Calculated properties

RuCl4 + HCl → RuHCl5 (gas phase, oxidative addition); ωB97X-D3(BJ) (remark: spin-contaminated; a species has a lower, rearranged form); Cl–H distance in the product (broken bond): 2.73 angstrom; BO_Mayer(Cl–H) of the broken bond in the product: 0.03; distance between the newly bonded Ru and Cl atoms in the product: 2.19 angstrom; product Mayer bond order for the newly created Ru–Cl bond: 1.11; distance between the newly bonded Ru and H atoms in the product: 1.56 angstrom; product Mayer bond order for the newly created Ru–H bond: 0.87
reactant complex of the gas-phase oxidative addition Rh(hfac)(CO) + HCl → RhH(hfac)Cl(CO), singlet; hfac: hexafluoroacetylacetonate; ωB97X-D3(BJ); d(Cl–H) for the bond broken by the reaction: 1.29 angstrom; Cl-H Mayer bond order (bond broken by the reaction): 0.93; Rh-Cl internuclear distance for the bond formed in going from reactants to products: 2.38 angstrom; bond order (Mayer) of the Rh–Cl bond formed on going from reactants to products: 0.48; Rh-H internuclear distance for the bond formed in going from reactants to products: 2.77 angstrom; bond order (Mayer) of the Rh–H bond formed on going from reactants to products: 0.00
gas-phase oxidative addition IrCp + HCl → IrHCpCl; ωB97X-D3(BJ); Cl–H distance in the product (broken bond): 2.70 angstrom; BO_Mayer(Cl–H) of the broken bond in the product: 0.00; distance between the newly bonded Ir and Cl atoms in the product: 2.26 angstrom; product Mayer bond order for the newly created Ir–Cl bond: 0.93; distance between the newly bonded Ir and H atoms in the product: 1.60 angstrom; product Mayer bond order for the newly created Ir–H bond: 0.93